Calculated properties

## a-SiO2 slab with 4.1 surface OH per nm², MoOCl4 adsorbed on a full inhibitor layer of ethanol (bound by EtOH + OH* → C2H5O* + H2O; 3.4 per nm²), supercell area of 1.45 nm²
transition-state theory on HSE06-D3(BJ)//r²SCAN+rVV10 results
remark: not checked against measurements; one patch of a glass that a learned potential made; the slab has a lower form; with estimated vibrations
Arrhenius E_des for intact molecular desorption at 400 °C: 0.64 eV
decadic logarithm of the molecular desorption rate constant in s⁻¹ at 250 °C: 10.3
decadic logarithm of the molecular desorption rate constant in s⁻¹ at 400 °C: 11.8
decadic logarithm of the molecular desorption rate constant in s⁻¹ at 550 °C: 12.6